{"formula": "trigonal PtPBr", "sg": "P3m1", "case": "2D sheet, thickness of 3 layers", "xc": "PBE+D3(BJ)", "remark": "doubtful", "electron affinity [eV]": 4.51}
{"formula": "monoclinic Al3SbP2", "sg": "Cc", "case": "neutral P vacancy (V(P)) (site 2 of 2), 36 atoms per supercell", "xc": "HSEsol", "remark": "doubtful", "net spin moment of the cell [μB]": 0.500, "largest spin moment on one atom [μB]": 0.063}
{"formula": "Cd4SnSiO8", "sg": "P2/m", "xc": "SevenNet-l3i5 (machine-learned potential)", "remark": "doubtful: the cell and its end members may not have kept one structure", "energy of mixing from Cd2SnO4 and Cd2SiO4 in the Pbam structure [meV/atom]": 20.90}
{"formula": "cubic CuAl3", "sg": "Pm-3m", "case": "(111) surface plane, thickness t = 4.5 Å", "xc": "DFT (PBE)", "surface energy [J/m²]": 0.82}
{"formula": "B11 TiCu", "xc": "rev-vdW-DF2", "density of states within about 0.2 eV of the Fermi level [states/eV per atom]": 0.616, "mean Fermi velocity [10⁵ m/s]": 3.887}
{"formula": "cubic SnGe", "sg": "F-43m", "xc": "GFN1-xTB (tight binding)", "shear modulus (Hill average) [GPa]": 23.01, "Young's modulus (Hill average) [GPa]": 61.75, "elastic constant C11 [GPa]": 86.62, "elastic constant C12 [GPa]": 54.35, "elastic constant C44 [GPa]": 29.18, "Poisson's ratio (Hill average)": 0.342}
{"formula": "trigonal CoNi2Si6", "sg": "P-3m1", "case": "(10-10) surface plane, thickness t = 6.6 Å", "xc": "vdW-DF", "remark": "doubtful: it includes the strain energy of another functional's geometry", "surface energy [J/m²]": 1.36}
{"formula": "cubic silicon(IV) oxide", "sg": "P213", "case": "neutral O vacancy (V(O)) (site 2 of 2), supercell of 24 atoms, under silicon-rich conditions", "xc": "MACE-MPA-0 (machine-learned potential)", "defect formation energy [eV]": 1.44}
{"formula": "cubic Mg2AgZn", "sg": "Fm-3m", "case": "Cu at the Ag position (Cu(Ag)), site fraction 1/8", "xc": "r2SCAN meta-GGA", "substitution energy [eV]": 0.31}
{"formula": "LiSbSe2", "sg": "P21/m", "case": "(010) surface, 17.2 Å film", "xc": "rev-vdW-DF2", "computed smallest direct gap [eV]": 0.330}
{"formula": "rhombohedral ScInN2", "sg": "R-3m", "case": "(10-10) surface plane, thickness t = 4.7 Å", "xc": "DFT (PBE)", "work function [eV]": 3.30}
{"formula": "tetragonal sodium iron arsenide", "sg": "P4/nmm", "case": "Cd at the Na position (Cd(Na)), site fraction 1/8", "xc": "DFT (PBE)", "lattice constant a [Å]": 3.961, "lattice constant c [Å]": 6.889, "mean distance from the doped site to its 9 nearest neighbours [Å]": 3.040, "change in volume per atom [%]": -0.948}